[GAM] In8Al2AsPSb8 [C222] (remark: doubtful: the gap is so narrow that the bands may be crossed or inverted): calculated band-gap energy = 0.03 eV